First-principles data

r²SCAN run on hexagonal MnAlB₄ (space group P6/mmm) finished: ρ = 4.14 g/cm³, formation energy with respect to competing phases = 25 meV atom⁻¹, crystal binding energy relative to isolated atoms = 5.45 eV/atom, DOS(E_F) = 0.19 per eV per atom
r²SCAN run on NbFeSb (space group F-43m) finished: ρ = 8.64 g/cm³, formation energy with respect to competing phases = -19 meV atom⁻¹, crystal binding energy relative to isolated atoms = 4.80 eV/atom
r²SCAN run on ZrNbGa (space group I4/mmm) finished: ρ = 7.44 g/cm³, formation energy with respect to competing phases = -2 meV atom⁻¹, crystal binding energy relative to isolated atoms = 5.50 eV/atom, DOS(E_F) = 0.86 per eV per atom
r²SCAN run on orthorhombic SrZn₂O₃ (space group Cmc2₁) finished: ρ = 5.21 g/cm³, formation energy with respect to competing phases = 23 meV atom⁻¹, crystal binding energy relative to isolated atoms = 4.28 eV/atom
r²SCAN run on monoclinic Li₃SbO₄ (space group P2/c) finished: ρ = 4.55 g/cm³, formation energy with respect to competing phases = -44 meV atom⁻¹, crystal binding energy relative to isolated atoms = 4.33 eV/atom
r²SCAN run on trigonal FeCo₃Al₂ (space group P3̄m1) finished: ρ = 7.02 g/cm³, formation energy with respect to competing phases = 26 meV atom⁻¹, crystal binding energy relative to isolated atoms = 4.75 eV/atom, DOS(E_F) = 0.34 per eV per atom
r²SCAN run on Pt2SnSb3 (space group P21) finished: ρ = 10.49 g/cm³, formation energy with respect to competing phases = 46 meV atom⁻¹, crystal binding energy relative to isolated atoms = 4.18 eV/atom, DOS(E_F) = 0.40 per eV per atom
r²SCAN run on WC-type CrC (space group P6̄m2) finished: ρ = 6.49 g/cm³, formation energy with respect to competing phases = 89 meV atom⁻¹, crystal binding energy relative to isolated atoms = 5.47 eV/atom, DOS(E_F) = 0.30 per eV per atom
r²SCAN run on NaCl-type CeO finished: ρ = 8.24 g/cm³, formation energy with respect to competing phases = -34 meV atom⁻¹, crystal binding energy relative to isolated atoms = 6.49 eV/atom, DOS(E_F) = 0.67 per eV per atom [expt.: density 7.9 g/cm³]
r²SCAN run on trigonal Ti₆O (space group P3̄1m) finished: ρ = 4.72 g/cm³, formation energy with respect to competing phases = 12 meV atom⁻¹, crystal binding energy relative to isolated atoms = 5.30 eV/atom, DOS(E_F) = 0.62 per eV per atom
r²SCAN run on Ruddlesden–Popper Sr₄Ru₃O₁₀ (space group Cmce) finished: ρ = 6.20 g/cm³, formation energy with respect to competing phases = -1 meV atom⁻¹, crystal binding energy relative to isolated atoms = 5.38 eV/atom, DOS(E_F) = 0.16 per eV per atom
r²SCAN+rVV10 run on tetragonal CaRu₂As₂ (space group I4/mmm) finished: ρ = 7.29 g/cm³, formation energy with respect to competing phases = -73 meV atom⁻¹, crystal binding energy relative to isolated atoms = 5.08 eV/atom, DOS(E_F) = 0.27 per eV per atom